Computed values

When HgBiF₅ (C2/c) is calculated with r2SCAN, the conduction-band effective mass at 8° from the normal to the (001) plane is 1.0 m_0, the b-axis electron effective mass is 2.2 m_0 and the m_e* at 8° from a is 2.2 m_0.
When PuTlCsO₄ (Imma) is calculated with r2SCAN, the electron effective mass along a is 1.4 m_0.
We ran r2SCAN+U+rVV10 on WTlNaCl₆ (P-31c) and found that its conduction-band effective mass parallel to the ab plane is 5.9 m_0.
We ran r2SCAN+rVV10 on KNa4SnSb3 (P21/c) and found that its b-axis electron effective mass is 0.41 m_0, its conduction-band effective mass at 5° from the normal to the (001) plane is 0.84 m_0 and its m_e* at 5° from a is 2.5 m_0.